Calculated properties

With HSE06, we obtain for tetragonal ScPtNi2 in P4/mmm, no. 123 (at 10 GPa) a cell volume per atom of 13.1 A^3/atom.

With r2SCAN+rVV10, we obtain for tetragonal La2AuAl7 in P4mm, no. 99 (remark: doubtful: the average over energy may be far from the value at the Fermi level itself, and can even change the other way) an electronic DOS in a window of about ±0.2 eV centered on the Fermi energy of 0.355 states/eV per atom.

Calculations on monoclinic MgZn3SeSTe2 in Pm, no. 6 with PBEsol yield a softest optical mode frequency at q = 0 (negative if unstable) of 41.55 cm^-1.

Calculations on trigonal ZrRuBr6 in P31m, no. 157 with r2SCAN+rVV10 yield a calculated E_g of 1.67 eV.

Calculations on monoclinic Sc4SeS5 in Pm, no. 6 with vdW-DF2 yield a calculated E_g of 1.40 eV.

Calculations on orthorhombic Sr2IrRhIn4 in Amm2, no. 38 with PBEsol (remark: without LO-TO splitting) yield a highest optical phonon frequency at Γ of 161 cm^-1.

With HSE06, we obtain for monoclinic MgHf2 in C2/m, no. 12 a calculated E_g of 0.00 eV.

With PBEsol, we obtain for trigonal ZnSbAs in P3m1, no. 156 (on the lattice of HgSbAs) (remark: without LO-TO splitting) a highest optical phonon frequency at Γ of 133 cm^-1.

Calculations on monoclinic AlInP2 in Cm, no. 8 with LDA yield a cell volume per atom of 22.2 A^3/atom.

Calculations on MnPt2Ga in Fm-3m with PBEsol yield an electronic DOS in a window of about ±0.2 eV centered on the Fermi energy of 0.517 states/eV per atom, an average Fermi velocity of 6.028 10⁵ m/s, a spin polarization P close to the Fermi level of -18.07 % and a largest single-site spin moment (m_max) of 3.736 μ_B.

With r2SCAN+rVV10, we obtain for monoclinic InGaSSe in C2/m, no. 12 (remark: without LO-TO splitting) a highest optical phonon frequency at Γ of 314 cm^-1.

With HSE06, we obtain for sinoite (Si2N2O) (-0.8% biaxial strain in the (100) plane) a calculated E_g of 6.69 eV.